DFT results

| formula | functional | remark | result |
|---|---|---|---|
| amorphous Ti$_{0.45}$B$_{0.32}$Ta$_{0.23}$ | r2SCAN meta-GGA | a learned potential made the glass; this method failed its lab check | thermal conductivity κ at 100 K 1.62 W m⁻¹ K⁻¹; thermal conductivity κ at 150 K 2.33 W m⁻¹ K⁻¹; thermal conductivity κ at 200 K 3.00 W m⁻¹ K⁻¹; thermal conductivity κ at 250 K 3.67 W m⁻¹ K⁻¹; thermal conductivity κ at 400 K 5.65 W m⁻¹ K⁻¹; thermal conductivity κ at 500 K 6.99 W m⁻¹ K⁻¹ |
| amorphous Ni$_{0.63}$B$_{0.37}$ | r2SCAN meta-GGA | a learned potential made the glass; this method failed its lab check | thermal conductivity κ at 100 K 2.19 W m⁻¹ K⁻¹; thermal conductivity κ at 150 K 3.15 W m⁻¹ K⁻¹; thermal conductivity κ at 200 K 4.04 W m⁻¹ K⁻¹; thermal conductivity κ at 250 K 4.90 W m⁻¹ K⁻¹; thermal conductivity κ at 400 K 7.45 W m⁻¹ K⁻¹; thermal conductivity κ at 500 K 9.16 W m⁻¹ K⁻¹ |
| amorphous W$_{0.75}$Hf$_{0.11}$Ni$_{0.08}$Si$_{0.06}$ | r2SCAN meta-GGA | a learned potential made the glass; some cells are partly ordered; this method failed its lab check | thermal conductivity κ at 600 K 10.2 W m⁻¹ K⁻¹ |
| amorphous Mo$_{0.77}$Cu$_{0.23}$ | r2SCAN meta-GGA | a learned potential made the glass; some cells are partly ordered; this method failed its lab check | thermal conductivity κ at 600 K 13.6 W m⁻¹ K⁻¹ |
| amorphous Zr59Ta34Ni7 | r2SCAN meta-GGA | a learned potential made the glass; this method failed its lab check | thermal conductivity κ at 100 K 2.15 W m⁻¹ K⁻¹; thermal conductivity κ at 150 K 3.07 W m⁻¹ K⁻¹; thermal conductivity κ at 200 K 3.96 W m⁻¹ K⁻¹; thermal conductivity κ at 250 K 4.85 W m⁻¹ K⁻¹; thermal conductivity κ at 400 K 7.51 W m⁻¹ K⁻¹; thermal conductivity κ at 500 K 9.30 W m⁻¹ K⁻¹ |
| amorphous Mo$_{0.62}$B$_{0.28}$Si$_{0.1}$ | r2SCAN meta-GGA | a learned potential made the glass; this method failed its lab check | thermal conductivity κ at 100 K 2.05 W m⁻¹ K⁻¹; thermal conductivity κ at 150 K 2.93 W m⁻¹ K⁻¹; thermal conductivity κ at 200 K 3.76 W m⁻¹ K⁻¹; thermal conductivity κ at 250 K 4.59 W m⁻¹ K⁻¹; thermal conductivity κ at 400 K 7.10 W m⁻¹ K⁻¹; thermal conductivity κ at 500 K 8.81 W m⁻¹ K⁻¹ |
| amorphous Ta-Y (50 at.% Y, balance Ta) | r2SCAN meta-GGA | a learned potential made the glass; this method failed its lab check | thermal conductivity κ at 100 K 1.61 W m⁻¹ K⁻¹; thermal conductivity κ at 150 K 2.28 W m⁻¹ K⁻¹; thermal conductivity κ at 200 K 2.92 W m⁻¹ K⁻¹; thermal conductivity κ at 250 K 3.56 W m⁻¹ K⁻¹; thermal conductivity κ at 400 K 5.49 W m⁻¹ K⁻¹; thermal conductivity κ at 500 K 6.80 W m⁻¹ K⁻¹ |
| amorphous Ni50Ti50 | r2SCAN meta-GGA | a learned potential made the glass; this method failed its lab check | thermal conductivity κ at 600 K 8.08 W m⁻¹ K⁻¹ |
| amorphous Ca70Zr20Mg5P5 | r2SCAN meta-GGA | a learned potential made the glass; the alloy has partly unmixed; this method failed its lab check | thermal conductivity κ at 100 K 2.27 W m⁻¹ K⁻¹; thermal conductivity κ at 150 K 3.26 W m⁻¹ K⁻¹; thermal conductivity κ at 200 K 4.24 W m⁻¹ K⁻¹; thermal conductivity κ at 250 K 5.21 W m⁻¹ K⁻¹; thermal conductivity κ at 400 K 8.11 W m⁻¹ K⁻¹; thermal conductivity κ at 500 K 10.0 W m⁻¹ K⁻¹ |
| amorphous Ta-N-Si (30 at.% N and 20 at.% Si, balance Ta) | r2SCAN meta-GGA | a learned potential made the glass; this method failed its lab check | thermal conductivity κ at 100 K 1.23 W m⁻¹ K⁻¹; thermal conductivity κ at 150 K 1.75 W m⁻¹ K⁻¹; thermal conductivity κ at 200 K 2.26 W m⁻¹ K⁻¹; thermal conductivity κ at 250 K 2.75 W m⁻¹ K⁻¹; thermal conductivity κ at 400 K 4.20 W m⁻¹ K⁻¹; thermal conductivity κ at 500 K 5.17 W m⁻¹ K⁻¹ |
| amorphous Cu$_{0.57}$Y$_{0.43}$ | r2SCAN meta-GGA | a learned potential made the glass; this method failed its lab check | thermal conductivity κ at 100 K 1.97 W m⁻¹ K⁻¹; thermal conductivity κ at 150 K 2.78 W m⁻¹ K⁻¹; thermal conductivity κ at 200 K 3.55 W m⁻¹ K⁻¹; thermal conductivity κ at 250 K 4.32 W m⁻¹ K⁻¹; thermal conductivity κ at 400 K 6.62 W m⁻¹ K⁻¹; thermal conductivity κ at 500 K 8.17 W m⁻¹ K⁻¹ |
| amorphous W$_{0.79}$Ta$_{0.21}$ | r2SCAN meta-GGA | a learned potential made the glass; some cells are partly ordered; this method failed its lab check | thermal conductivity κ at 100 K 2.25 W m⁻¹ K⁻¹; thermal conductivity κ at 150 K 3.18 W m⁻¹ K⁻¹; thermal conductivity κ at 200 K 4.07 W m⁻¹ K⁻¹; thermal conductivity κ at 250 K 4.96 W m⁻¹ K⁻¹; thermal conductivity κ at 400 K 7.61 W m⁻¹ K⁻¹; thermal conductivity κ at 500 K 9.40 W m⁻¹ K⁻¹ |